Calculated properties

At the ωB97X-D3(BJ) level, gaseous Y(OMe)2⁻ (singlet, anion of: dimethoxoyttrium) shows a Hirshfeld charge q(Y) of -0.15 e and a charge on each OCH3 ligand (Hirshfeld) of -0.43 e.

According to ωB97X-D3(BJ), gaseous YMe2(OH)⁺ (doublet, cation of: hydroxodimethylyttrium) has a Hirshfeld charge q(Y) of 1.14 e, a lowest Hirshfeld charge on a single methyl ligand of -0.20 e, a most positive Hirshfeld charge of an individual coordinated methyl group of 0.28 e, a sum of Hirshfeld atomic charges over the OH ligand of -0.21 e, a Hirshfeld spin density on Y of 0.15 and a min. Hirshfeld spin pop., single CH3 ligand of 0.01.

At the ωB97X-D3(BJ) level, gaseous YCl2(SH)⁺ (doublet, cation of: dichloro(sulfanyl)yttrium) shows a Hirshfeld charge q(Y) of 1.05 e, a least positive chlorine partial atomic charge (Hirshfeld) of -0.19 e, a Hirshfeld charge of the most positive chlorine atom of -0.15 e, a sum of Hirshfeld atomic charges over the SH fragment of 0.29 e, a Hirshfeld spin density on Y of 0.01 and a minimum Cl atomic spin population (Hirshfeld) of 0.00.

At the ωB97X-D3(BJ) level, gaseous YI2⁻ (singlet, anion of: yttrium diiodide) shows a Hirshfeld charge q(Y) of -0.16 e and a per-atom I Hirshfeld charge of -0.42 e.

According to ωB97X-D3(BJ), gaseous YMe2 (name: dimethylyttrium) has a Hirshfeld charge q(Y) of 0.63 e, a Hirshfeld charge on each CH3 ligand of -0.31 e, a Hirshfeld spin density on Y of 0.94 and a Hirshfeld spin on each CH₃ ligand of 0.03.

At the ωB97X-D3(BJ) level, gaseous YO(OH)⁺ (doublet, cation of: hydroxooxoyttrium) shows a Hirshfeld charge q(Y) of 1.44 e, a Hirshfeld charge of the monatomic O ligand on the Y center of -0.26 e, a sum of Hirshfeld atomic charges over the OH ligand of -0.18 e, a Hirshfeld spin density on Y of 0.04, a Hirshfeld spin on the terminal O bound directly to the central Y of 0.94 and a Hirshfeld spin population on the hydroxo ligand of 0.02.

At the ωB97X-D3(BJ) level, gaseous YEtCl2⁺ (doublet, cation of: dichloro(ethyl)yttrium) shows a Hirshfeld charge q(Y) of 0.99 e, an ethyl ligand charge (Hirshfeld) of 0.41 e, a per-atom Cl Hirshfeld charge of -0.20 e, a Hirshfeld spin density on Y of 0.14, a Hirshfeld ρ_spin(C₂H₅) of 0.85 and a Hirshfeld ρ_s per Cl atom of 0.01.

At the ωB97X-D3(BJ) level, gaseous Y(iPr-fmd)2 (name: bis(N,N'-diisopropylformamidinato)yttrium) shows a Hirshfeld charge q(Y) of 0.39 e, a Hirshfeld charge on each N,N'-diisopropylformamidinato ligand of -0.19 e, a Hirshfeld spin density on Y of 0.89 and a Hirshfeld spin population on each N,N'-diisopropylformamidinato ligand of 0.05.

At the ωB97X-D3(BJ) level, gaseous YCl2(NEtMe) (name: dichloro(ethylmethylamido)yttrium) shows a Hirshfeld charge q(Y) of 0.82 e, a per-atom Cl Hirshfeld charge of -0.33 e and a Hirshfeld charge of the ethylmethylamido group of -0.17 e.

At the ωB97X-D3(BJ) level, gaseous Y(SMe)3 (name: tris(methanethiolato)yttrium) shows a Hirshfeld charge q(Y) of 0.68 e and a Hirshfeld charge on each methanethiolato ligand of -0.23 e.